{"formula": "V_O near the HfO2/InP(001) interface (In-terminated InP)", "case": "2.1 Å into the amorphous HfO2 from interface 1, the upper cation-terminated (001) face of InP against HfO2, at a site bonded to 3 Hf", "xc": "r2SCAN meta-GGA", "remark": "one site in one model; a metastable level in HSE06; includes a wider rearrangement of the stack; the carrier is trapped on other atoms nearby; not converged with the cell's size; the same calculation in HSE06 missed its lab check", "trap energy E_T − E_V for the +1/0 transition, with respect to the InP valence band [eV]": 0.67}